Computed values

Mg3MoN3 in Cmcm, +1.6% isotropic strain within the (001) plane
functional: DFT-r2SCAN
mean atomic volume: 11.7 Å³ per atom

Ca2HfNb3Ir4 in C222
functional: DFT-r2SCAN
mean atomic volume: 20.9 Å³ per atom